DFT results

Calculations on HfO2 + 6.25 at.% Gd (cation basis), orthorhombic Pbca, antipolar, with 1.56% of O sites empty to balance the dopant charge (coherent with the (001) plane of the polar phase at 0% biaxial strain, in its own most stable orientation, one SQS supercell (Hf30Gd2O63)) with r2SCAN+rVV10 yield a volume per cation site of 33.50 Å³ and a mean in-plane stress (positive if tensile) of 0.9 GPa. Calculations on wurtzite AlN co-doped with Ca (16.7% of cation sites) and Si (16.7% of cation sites) ((0001) film, -3% biaxial strain, one Al32Ca8Si8N48 SQS, lowest-barrier unconstrained switching path found, 48 f.u.) with r2SCAN+rVV10 yield a volume per cation site (at the transition state) of 21.69 Å³, a c/a ratio (at the transition state) of 1.706 and a calculated band gap (at the transition state) of 2.99 eV. Calculations on Pca2₁ ZrO2 with La on 6.25% and Ta on 6.25% of the cation sites (ε = +2% (biaxial), (001) film, Zr28La2Ta2O64 SQS supercell, uniform P reversal, spacer and polar layers trading places) with r2SCAN+rVV10 (remark: the band's highest image may be no saddle) yield a volume per cation site (at the transition state) of 35.51 Å³ and a calculated band gap (at the transition state) of 4.44 eV. Calculations on Pca2₁ Hf0.5Zr0.5O2 with Sr on 6.25% and W on 6.25% of the cation sites (zero external stress, single Hf14Zr14Sr2W2O64 SQS cell, concerted ferroelectric switching via tetragonal geometry) with r2SCAN+rVV10 yield a volume per cation site (at the transition state) of 34.31 Å³ and a calculated band gap (at the transition state) of 3.12 eV. With r2SCAN+rVV10, we obtain for wurtzite GaN with Ca on 12.5% of the cation sites and Ge on 12.5% of the cation sites (stress-free, one quasi-random Ga36Ca6Ge6N48 cell) a volume per cation site of 23.92 Å³, a c/a ratio of 1.615 and a mean internal parameter u of 0.3791. With r2SCAN+rVV10, we obtain for polar orthorhombic (Pca21) Hf0.5Zr0.5O2 with Ho on 6.25% of the cation sites and compensating vacancies on 1.56% of the O sites (zero external stress, single Hf15Zr15Ho2O63 SQS cell, concerted ferroelectric switching via tetragonal geometry) (remark: 4f levels left out) a volume per cation site (at the transition state) of 33.82 Å³ and a calculated band gap (at the transition state) of 4.19 eV. Calculations on Pca2₁ Hf0.5Zr0.5O2 with Y on 3.12% and P on 3.12% of the cation sites (cell and ions relaxed to zero stress, single Hf15Zr15YPO64 SQS cell) with r2SCAN+rVV10 yield a volume per cation site of 33.77 Å³ and a mean polar displacement of the anions from their fluorite sites of 0.258 Å. With r2SCAN+rVV10, we obtain for antipolar orthorhombic (Pbca) ZrO2 with Al on 12.5% of the cation sites and compensating vacancies on 3.12% of the O sites, with the dopants filling adjacent cation planes in turn, normal to the polar phase's a axis (variable-cell relaxation to zero stress, Zr28Al4O62 supercell) a volume per cation site of 32.94 Å³. Calculations on wurtzite GaN with As on 2.08% of the anion sites (stress-free, Ga48N47As cell, lowest unconstrained path found for polarization reversal in 48 formula units) with r2SCAN+rVV10 yield a volume per cation site (at the transition state) of 23.60 Å³, a c/a ratio (at the transition state) of 1.655 and a calculated band gap (at the transition state) of 1.94 eV. Calculations on polar orthorhombic (Pca21) HfO2 with Ca on 6.25% of the cation sites and compensating vacancies on 3.12% of the O sites (coherent with the (001) plane of the polar phase at -2% biaxial strain, in its own most stable orientation, one SQS supercell (Hf30Ca2O62)) with r2SCAN+rVV10 yield a volume per cation site of 33.29 Å³ and a mean in-plane stress (positive if tensile) of -1.7 GPa. With r2SCAN+rVV10, we obtain for Al- and H-doped o-Hf0.5Zr0.5O2 (Pca2₁), Al on 6.25% of cation sites and H on 3.12% of anion sites (cell and ions relaxed to zero stress, single Hf15Zr15Al2O62H2 SQS cell) a volume per cation site of 33.15 Å³ and a mean polar displacement of the anions from their fluorite sites of 0.243 Å. With r2SCAN+rVV10, we obtain for (Ti, C)-codoped AlN in the layered hexagonal structure (buckling fixed at zero, 8.33% cation and 8.33% anion substitution, respectively) (cell and ions relaxed to zero stress, single Al44Ti4C4N44 SQS cell) a volume per cation site of 19.85 Å³ and a c/a ratio of 1.257. With r2SCAN+rVV10, we obtain for polar orthorhombic (Pca21) Hf0.75Zr0.25O2 with Ba on 6.25% of the cation sites and compensating vacancies on 3.12% of the O sites (cell and ions relaxed to zero stress, single Hf23Zr7Ba2O62 SQS cell) a volume per cation site of 33.94 Å³ and a mean polar displacement of the anions from their fluorite sites of 0.296 Å. With r2SCAN+rVV10, we obtain for planar-constrained hexagonal h-AlN with 4.17% of the cations replaced by Zn and 4.17% by Sn (cell and ions relaxed to zero stress, single Al44Zn2Sn2N48 SQS cell) a volume per cation site of 19.93 Å³ and a c/a ratio of 1.271. With r2SCAN+rVV10, we obtain for wurtzite Al0.67Sc0.33N co-doped with Zn (2.08% of cation sites) and Hf (2.08% of cation sites) (zero stress, single Al30Sc16HfZnN48 SQS, lowest-energy unconstrained switching path found, 48 f.u. reversed) a volume per cation site (at the transition state) of 22.06 Å³, a c/a ratio (at the transition state) of 1.255 and a calculated band gap (at the transition state) of 2.01 eV. Calculations on planar-constrained hexagonal h-GaN with 8.33% of the cations replaced by Ca and 8.33% by Zr (epitaxially strained to the (0001) plane of the wurtzite phase at 0% biaxial strain, single Ga40Ca4Zr4N48 SQS) with r2SCAN+rVV10 yield a volume per cation site of 23.15 Å³, a c/a ratio of 1.535 and a mean in-plane stress (positive if tensile) of -17.1 GPa. Calculations on Pca2₁ ZrO2 with 12.5% Ti on the cation sites (film orientation (001), biaxial strain +2%, one Zr28Ti4O64 SQS, switching path: uniform, via Pbcm, oxygen through the cation planes) with r2SCAN+rVV10 yield a volume per cation site (at the transition state) of 33.27 Å³ and a calculated band gap (at the transition state) of 3.08 eV. Calculations on HfO2 + 6.25 at.% In (cation basis), orthorhombic Pbca, antipolar, with 1.56% of O sites empty to balance the dopant charge (coherent with the (111) plane of the polar phase at 0% biaxial strain, in its own most stable orientation, one SQS supercell (Hf30In2O63)) with r2SCAN+rVV10 yield a volume per cation site of 33.07 Å³ and a mean in-plane stress (positive if tensile) of 0.3 GPa. With r2SCAN+rVV10, we obtain for tetragonal (P42/nmc) Hf0.5Zr0.5O2 with Sr on 3.12% of the cation sites and W on 3.12% of the cation sites (stress-free, one quasi-random Hf15Zr15SrWO64 cell) a volume per cation site of 33.65 Å³. With r2SCAN+rVV10, we obtain for layered hexagonal BeO, held flat (σ_ij = 0 for all components) a volume per cation site of 16.20 Å³ and a c/a ratio of 1.935. Calculations on polar orthorhombic (Pca21) HfO2 with Al on 12.5% of the cation sites and compensating vacancies on 3.12% of the O sites ((111) film at 0% biaxial strain, one quasi-random Hf28Al4O62 cell, uniform polarization reversal with oxygen crossing the cation planes, through Pbcm) with r2SCAN+rVV10 (remark: a more distorted form of the stress-free polar phase is lower) yield a volume per cation site (at the transition state) of 31.87 Å³ and a calculated band gap (at the transition state) of 3.82 eV. Calculations on planar-constrained hexagonal h-AlN with 16.7% of the cations replaced by B and 16.7% by Lu (cell and ions relaxed to zero stress, single Al32B8Lu8N48 SQS cell) with r2SCAN+rVV10 yield a volume per cation site of 21.40 Å³ and a c/a ratio of 1.420. Calculations on Hf0.5Zr0.5O2 + 6.25 at.% Pr (cation basis), orthorhombic Pbca, antipolar, with 1.56% of O sites empty to balance the dopant charge (cell and ions relaxed to zero stress, single Hf15Zr15Pr2O63 SQS cell) with r2SCAN+rVV10 yield a volume per cation site of 33.86 Å³. With r2SCAN+rVV10, we obtain for sphalerite-type Al0.75Sc0.25N with P on 2.08% of the anion positions (cell and ions relaxed to zero stress, single Al36Sc12PN47 SQS cell) a volume per cation site of 22.95 Å³.